Task: estimate the PBEsol result for the point defect As_Si in tetragonal MnSi2 in I4/mcm (1 out of 16).
Answer: density of states within about 0.4 eV of the Fermi energy 0.700 states/eV per atom

Task: estimate the PBEsol result for the (11-20) surface of CsKBr2 in P-3m1 (4.7 Å film).
Answer: E_vac − E_CBM 1.7 eV

Task: estimate the PBEsol result for the neutral point defect Si_Ge (site 6 of 6) in trigonal Ge3Si in P3m1 (supercell of 32 atoms).
Answer: mean radial displacement of the defect's first coordination shell (positive outward) -0.035 Å and maximum atomic displacement in the host lattice 0.043 Å

Task: estimate the HSE06 result for Sb substituting for As (site 2 of 2) in Al4PAs3 in Amm2 (1 in 12).
Answer: calculated max. energy gap near E_F 1.878 eV and calculated ε(lowest unoccupied) − ε(highest occupied) 1.878 eV

Q: What does HSE06@PBE give for InGa3Se4 in Cm?
A: The calculated smallest direct gap is 1.407 eV.

Q: What does PBEsol give for a sheet of Zr2Te2P?
A: The lattice parameter a is 3.775 Å, the b is 6.534 Å, the average nearest-neighbor distance is 2.716 Å, the z_max − z_min of the atomic positions is 6.642 Å and the average nearest-neighbor distance around Zr (CN = 6) is 2.746 Å.

Q: What does LDA give for a (0001)-oriented 4H-Ge surface (20.0-Å-thick slab passivated with hydrogen)?
A: The workfunction is 4.2 eV.

Q: What does MACE-MPA-0 (machine-learned potential) give for monoclinic Zr6Co4GeSi5 in Cm?
A: The bulk modulus is 157 GPa.

Q: What does PBE+D3(BJ) give for a sheet of rhombohedral BiSbSeTe2 in R3m (1 layer thick)?
A: The enthalpy of formation is -0.1 eV per atom.

Task: estimate the r2SCAN result for monoclinic Si6Sn5Ge in Cm.
Answer: harmonic average of the effective mass of holes over crystal directions 0.121 m_0

Task: estimate the r2SCAN result for a (11-20)-oriented rhombohedral Mg2Sn2As3 surface in R3m (8.1 Å thick).
Answer: valence band maximum below the vacuum level 4.5 eV

Task: estimate the PBE+D3(BJ) result for monoclinic ZrPtS2Se2 in Pm.
Answer: bulk modulus 43 GPa

Task: estimate the LAK result for hexagonal Zr6FeTe2 in P-62m.
Answer: calculated E_gap 0.0 eV

Q: What does r2SCAN give for a (100)-oriented layered perovskite KLaTiO4 surface (9.5 Å thick)?
A: The E_vac − E_CBM is 1.7 eV.

Task: estimate the optB88-vdW result for the point defect Nb_W in hexagonal TaWS4 in P-6m2 (1 out of 4).
Answer: density of states within about 0.4 eV of the Fermi energy 0.447 states/eV per atom

Task: estimate the SevenNet-l3i5 (machine-learned potential) result for tetragonal RuNiSi4 in P4/mmm (remark: doubtful: it relaxed to a cell whose proportions differ from the given one's by over 8%).
Answer: second-order elastic constant C44 49.71 GPa, Poisson's ratio (Hill) 0.423, speed of sound (longitudinal, polycrystalline) 6.101 km/s, isotropic aggregate V_S 2.227 km/s and Debye temperature from elastic wave velocities 310.9 K